First-principles data

HSE06 ΔSCF on r²SCAN+rVV10 geometries gives a surface Al atom (bonded to 4 O, and to Cl of the adsorbate; 1.5 Å below the adsorbate-free surface's top heavy atom) beside reacted SiHCl3 (split into Cl2H2OSi (with OH from the slab, with no bond to the surface) and Cl (on Al)) on amorphous Al2O3 with 7.2 OH per nm² (coverage 0.90 per nm²) (remark: its lab check passed, but had no case like this; one small patch, and a learned potential made the glass; the surface is metastable, as it has a lower form; its calibration, in a metal, may not carry over; other products may be lower) a core-level Al 2p3/2 binding energy (from the vacuum level of the adsorbate-free surface, calibrated to one measured line) of 79.26 eV.
r²SCAN ΔSCF on r²SCAN+rVV10 geometries gives a surface Al atom (bonded to 9 Al, and to Zn of the adsorbate; 0.1 Å above the adsorbate-free surface's top heavy atom; one of 3 alike) beside reacted ZnEt2 (split into C2H5Zn (on Al) and C2H5 (on Al)) on adsorbate-free Al(111) (areal coverage of 0.91 per square nanometer) (remark: its lab check passed, but had no case like this; other products may be lower) a core-level Al 2p3/2 binding energy (from the Fermi level, calibrated to one measured line) of 72.50 eV, a core-level Al 2p3/2 binding-energy shift (relative to the substrate's own line) of -0.15 eV, an initial-state part of the Al 2p3/2 shift (relative to the substrate's own line) of -0.10 eV and a final-state (screening) part of the Al 2p3/2 shift (relative to the substrate's own line) of -0.05 eV.
HSE06 ΔSCF on r²SCAN+rVV10 geometries gives a surface Al atom (bonded to 4 N; 0.8 Å below the surface's top heavy atom; one of 6 alike) of clean AlN(10-10) (remark: its lab check passed, but had no case like this; its calibration, in a metal, may not carry over) a core-level Al 2p3/2 binding energy (from the vacuum level, calibrated to one measured line) of 77.02 eV.
r²SCAN ΔSCF on r²SCAN+rVV10 geometries predicts that an Al atom (bonded to 3 N) of gaseous tris(dimethylamido)aluminium (Al(NMe2)3) (free molecule) (remark: its lab check passed, but lacked some of these elements; its calibration, in a metal, may not carry over) has a core-level Al 2p3/2 binding energy (from the vacuum level, calibrated to one measured line) of 78.67 eV.
RPBE ΔSCF on r²SCAN+rVV10 geometries predicts that a surface Al atom (bonded to 6 Ni and 4 Al, and to Cl of the adsorbate; 0.1 Å above the adsorbate-free surface's top heavy atom; one of 2 alike) beside intact adsorbed BCl3 on bare NiAl(110) (coverage 1.08 per nm²) (remark: its lab check passed, but had no case like this; its calibration, in a metal, may not carry over) has a core-level Al 2p3/2 binding energy (from the Fermi level, calibrated to one measured line) of 72.93 eV.
PBEsol ΔSCF on r²SCAN+rVV10 geometries gives a surface Al atom (bonded to 6 Ru and 3 Al, and to Cl of the adsorbate; level with the adsorbate-free surface's top heavy atom) beside reacted WOCl4 (split into Cl3OW (on Al and Ru) and Cl (on Al and Ru)) on bare RuAl(110) (coverage 1.00 per nm²) (remark: its lab check passed, but had no case like this; its calibration, in a metal, may not carry over; other products may be lower) a core-level Al 2p3/2 binding energy (from the Fermi level, calibrated to one measured line) of 72.24 eV.
r²SCAN ΔSCF on r²SCAN+rVV10 geometries gives an Al atom (in CH5AlN; bonded to N and C, and to 3 N of the surface) of the adsorbed product of the step N-AlMe2* + NH3 → N-AlMe(NH2)* + CH4 (earlier: AlMe3 monomer binds at N-H and loses Me as CH4) on β-Si3N4(0001) termination carrying 6.0 NH2 + 6.0 NH per nm² (areal coverage of 0.67 per square nanometer) (remark: its lab check passed, but had no case like this; its calibration, in a metal, may not carry over; the product may have lower forms) a core-level Al 2p3/2 binding energy (from the vacuum level of the adsorbate-free surface, calibrated to one measured line) of 77.05 eV.
HSE06 ΔSCF on r²SCAN+rVV10 geometries gives an Al atom (bonded to 3 N, and to O of the surface) of intact adsorbed Al(NMe2)3 on low-cristobalite SiO2 (101) facet terminated by single silanols at 4.9/nm² (areal coverage of 0.61 per square nanometer) (remark: its lab check passed, but had no case like this; its calibration, in a metal, may not carry over; at best metastable, as a reacted form is lower) a core-level Al 2p3/2 binding energy (from the vacuum level of the adsorbate-free surface, calibrated to one measured line) of 79.14 eV.
r²SCAN ΔSCF on r²SCAN+rVV10 geometries gives an Al atom (in C6H19AlN3; bonded to 3 N, and to Si of the surface) of reacted Al(NMe2)3 (turned into C6H19AlN3 (with H from the slab, on Si)) on silicon (100) surface in the 2×1 reconstruction with one hydrogen atom bonded to each dimer atom (areal coverage of 0.85 per square nanometer) (remark: its lab check passed, but had no case like this; its calibration, in a metal, may not carry over; other products may be lower) a core-level Al 2p3/2 binding energy (from the vacuum level of the adsorbate-free surface, calibrated to one measured line) of 77.51 eV.